Calculated properties

r2SCAN+rVV10 gives the reaction WF6 → WF5* + F* at a full inhibitor layer of acetylacetone (enol) (bound by Hacac → C5H7O2* + ½ H2; 3.4 per nm²), less one molecule per cell, on pristine (100) surface of TiN (1.78 nm² supercell) a reacting W-F distance at the transition state of 2.78 Å, a reacting W-Ti distance at the transition state of 3.15 Å and a reacting F-Ti distance at the transition state of 1.88 Å.